Computed values

C5H11MnNO6 [Cc] by r²SCAN+U+rVV10 => mean N Bader volume 11.1 Å^3, mean H Bader volume 5.7 Å^3, mean Mn Bader volume 10.1 Å^3, mean C Bader volume 7.3 Å^3, mean O Bader volume 16.4 Å^3
AuAg2PSe4 [I-4] by r²SCAN+rVV10 => Vzz at the P nucleus 0.165 ×10²¹ V/m², asymmetry parameter η of the P EFG tensor 0.00, Vzz at the Se nucleus 41.9 ×10²¹ V/m², asymmetry parameter η of the Se EFG tensor 0.19
CrSc2Si2 [C2/m] by r²SCAN => Vzz at the Cr nucleus -1.11 ×10²¹ V/m², asymmetry parameter η of the Cr EFG tensor 0.53, modulus of the chromium nuclear quadrupole coupling e²Qq/h 4.01 MHz, highest ν_NQR(Cr) 2.10 MHz
NiCa2As2 [C2/m] by HSE06 => calculated energy gap 0.00 eV